DFT results

harmonic transition-state theory on r²SCAN+rVV10//rev-vdW-DF2 run on forward step from cyclo[CCH₂CHCHCHCHCH₂CH]* to cyclo[CCCH₂CHCHCHCHCH₂]* + H* on the Al/Cu-terminated (101) surface of θ-CuAl₂ (remark: the same calculation in rev-vdW-DF2 missed its lab check on barriers) finished: log10 of the site-normalized backward rate constant in s⁻¹ at unit coverages, 300 °C = 4.5
harmonic transition-state theory on optB88-vdW//rev-vdW-DF2 run on cleavage of SiHCl₃* into SiHCl₂* and Cl* on CoSi(100) with Co/Si termination and 1.9 preadsorbed EtCp per nm², slab cell with a surface area of 1.56 nm² (remark: the same calculation in rev-vdW-DF2 missed its lab check on clean surfaces' barriers; DFT didn't follow the whole path) finished: log10 of the site-normalized backward rate constant in s⁻¹ at unit coverages, 300 °C = 0.5
harmonic transition-state theory on RPBE//rev-vdW-DF2 run on the reaction HCHO* → CH2* + O* on Ru(0001) precovered with 5.9 C2H5 per nm², 1.02 nm² cell (remark: the layer rearranges into a higher form than its reference, and a lower one may exist) finished: log10 of the site-normalized backward rate constant in s⁻¹ at unit coverages, 300 °C = -4.1
harmonic transition-state theory on optB88-vdW//rev-vdW-DF2 run on conversion of surface-bound O₂ to 2 O adatoms on the Rh(211) facet with an EtCp surface density of 1.7 per nm², slab cell with a surface area of 1.78 nm² (remark: the same calculation in rev-vdW-DF2 missed its lab check on clean surfaces' barriers) finished: log10 of the site-normalized backward rate constant in s⁻¹ at unit coverages, 300 °C = -11.5
harmonic transition-state theory on r²SCAN+rVV10//rev-vdW-DF2 run on reaction Ir(C2H4)2(Cp)* → Ir(C2H4)2* + (Cp)* on Ir(100) (remark: the same calculation in rev-vdW-DF2 missed its lab check on barriers; a bond is so stretched that an adsorbate may be little more than its pieces; DFT didn't follow the whole path) finished: log10 of the site-normalized backward rate constant in s⁻¹ at unit coverages, 300 °C = -28.1
harmonic transition-state theory on r²SCAN+rVV10//rev-vdW-DF2 run on the reaction HCHO* → CH2* + O* on Mo(110) precovered with 2.3 acac per nm², 1.75 nm² cell, acac: acetylacetonate (remark: the same calculation in rev-vdW-DF2 missed its lab check on clean surfaces' barriers; the layer rearranges into a lower form than its reference; the layer has a lower arrangement that the search missed) finished: log10 of the site-normalized backward rate constant in s⁻¹ at unit coverages, 300 °C = -8.0
harmonic transition-state theory on optB88-vdW//rev-vdW-DF2 run on the reaction Si3H8* → SiH3SiH2SiH2* + H* on Ni/Si-terminated NiSi(111) precovered with 6.9 Cl per nm², 1.16 nm² cell (remark: the same calculation in rev-vdW-DF2 missed its lab check on clean surfaces' barriers; the layer rearranges into a higher form than its reference, and a lower one may exist) finished: log10 of the site-normalized backward rate constant in s⁻¹ at unit coverages, 300 °C = 8.8
harmonic transition-state theory on r²SCAN+rVV10//rev-vdW-DF2 run on Si₂H₆* → SiH₃SiH₂* + H* step on Si-terminated NbSi₂(10-12) at a N(CH₃)₂ precoverage of 3.9 nm⁻², slab cell with a surface area of 1.53 nm² (remark: the same calculation in rev-vdW-DF2 missed its lab check on clean surfaces' barriers; the surface itself rearranges; the layer rearranges into a higher form than its reference, and a lower one may exist; an adsorbed state may be short-lived) finished: log10 of the site-normalized backward rate constant in s⁻¹ at unit coverages, 300 °C = 3.0